MgCu2SiS4 in I-42m by PBE0 → computed E_gap 3.67 eV; vs measured: MgCu2SiS4 (orthorhombic, Pmn21): band gap = 3.2 eV
AlAs in P42/mnm by HSE06 hybrid DFT → computed E_gap 2.07 eV; vs measured: AlAs (F-43m): band gap = 2.16 eV (298 K)
Al3NPAs in P3m1, under uniaxial strain of -1% in the [1-100] direction by CAM-B3LYP → computed E_gap 2.86 eV
BaMnGe in P4/nmm by LDA+SOC → computed E_gap 0.00 eV
Ga2TeSSe in Cc by DFT (PBEsol) → computed E_gap 1.57 eV
Ga3AlN2Sb2 in Pmm2 by r2SCAN meta-GGA → computed E_gap 0.00 eV
SnSi3Ge4 in Pm by HSEsol → computed E_gap 0.83 eV
La3FeIn in P4mm by AM05 → computed E_gap 0.00 eV